Computed values

Compound	Space group	System	Functional	Result
Zr24Sc8Si	#123	nonmagnetic calculation	r2SCAN	formation energy from the elements 0.0 eV per atom
Bi2Se2S	#166	(0001) facet, against: InP	band alignment (HSE06, as a correction to r²SCAN+rVV10)	HSE06 conduction band offset relative to InP for the most stable surface -0.93 eV; hole barrier height Φ_h from InP (HSE06, most stable facet) 0.16 eV; minimum band offset relative to InP (HSE06) -0.93 eV
NiSc2Ge	#11	(100) facet, nonmagnetic calculation	r2SCAN	surface energy σ 1.1 J/m²
ErPt2Si2	I4/mmm	(103) surface	r2SCAN	work function Φ 4.2 eV
TaHfB2	#59	(001) facet	r2SCAN	work function Φ 4.0 eV
Cu2GeTeSe2	#44	(010) facet	r2SCAN	r²SCAN adsorption energy E_ads of molecularly adsorbed CO2 -0.15 eV
Nb3GaO9	#26	interstitial Cu (Cu_i)	r²SCAN, against HSE06's band edges	ionisation energy of the defect's deepest level with respect to the closer band edge 1.63 eV
MoBa15P48	#1	nonmagnetic calculation	r²SCAN+rVV10	density ρ 3.82 g/cm^3; E_coh 4.02 eV per atom
Ga2PdEr	#63	-	r2SCAN	mean atomic volume 18 A^3/atom
CdLa2Se4	#227	(111) facet	r²SCAN+rVV10	surface energy σ 0.6 J/m²
InGaAsP	R3m	Cl on As's site	the study of a defect in HSE06 (with r²SCAN+rVV10's lattice and size correction)	donor level below the CBM (HSE06) 0.03 eV
PbMg7Hg8O16	C2/m	-	PBEsol	shear modulus 26 GPa; tensile modulus 72 GPa
TiMg4N4	#63	-	r²SCANh	calculated E_g 3.2 eV
ordered HgTe0.75S0.25	#115	-	r2SCAN	density ρ 7.68 g/cm^3; signed distance to the hull of all other phases (positive above) 28 meV per atom; E_coh 1.63 eV per atom; density of states at the Fermi energy 0.01 per eV per atom
Ac4PbTe3	#139	-	r²SCAN+rVV10	density ρ 8.16 g/cm^3; signed distance to the hull of all other phases (positive above) -8 meV per atom; E_coh 4.84 eV per atom; density of states at the Fermi energy 0.40 per eV per atom
chernovite (yttrium arsenate)	-	interstitial N (N_i)	r2SCAN	effective volume of one added nitrogen atom 8.0 Å³; Δμ_tot of the cell upon incorporation of a single N atom 1 Bohr magnetons